formula  space group  case  theory  remark  result
In3AlO6 (indium aluminum oxide)  No. 146  -  DFT (LDA)  doubtful  hole effective mass (harmonic mean over directions) 2.658 m₀
Ge2SSe  No. 11  uniaxial strain ∥ [100]: -2.4%  DFT-PBEsol  -  hole effective mass (harmonic mean over directions) 0.496 m₀
SrCaO2 (strontium calcium oxide)  No. 123  -  DFT-PBEsol  doubtful  hole effective mass (harmonic mean over directions) 0.829 m₀
ScZnInO4 (scandium zinc indium oxide)  No. 160  +3% shear deformation between [0001] and [1-100]  DFT (LDA)  -  hole effective mass (harmonic mean over directions) 1.861 m₀; strain-induced change in total energy 1.836 meV per atom; σ_shear 1.594 GPa
Li2TaNbO6  R3  +0.75% biaxial strain in the (10-10) plane  RPBE  doubtful  hole effective mass (harmonic mean over directions) 1.899 m₀
GaAlN2 (gallium aluminum nitride)  No. 8  (010) plane strained biaxially by +1%  DFT-PBE  -  hole effective mass (harmonic mean over directions) 0.554 m₀; strain-induced change in total energy 2.567 meV per atom; average in-plane stress (σxx + σyy)/2 (tensile > 0) 3.768 GPa
KInBrI  R3m  at 1.5 GPa  DFT-PBE  -  hole effective mass (harmonic mean over directions) 0.982 m₀
Cd2ZnI6 (cadmium zinc iodide)  No. 164  -  GLLB-SC  doubtful  hole effective mass (harmonic mean over directions) 1.274 m₀
B2Te3  No. 167  -  rev-vdW-DF2  -  hole effective mass (harmonic mean over directions) 0.340 m₀
La2ScAlO6 (lanthanum scandium aluminum oxide)  No. 123  -  WC  doubtful  hole effective mass (harmonic mean over directions) 1.150 m₀
SnSi5 (tin silicide)  No. 44  -  revTPSS  doubtful: the gap is so narrow that the bands may be inverted  hole effective mass (harmonic mean over directions) 0.199 m₀
CsMgF3  Pm-3m  -1.5% uniaxial strain along [111]  DFT-PBE  -  hole effective mass (harmonic mean over directions) 1.367 m₀; strain-induced change in total energy 1.182 meV per atom; uniaxial stress (+ tensile, − compressive) -1.671 GPa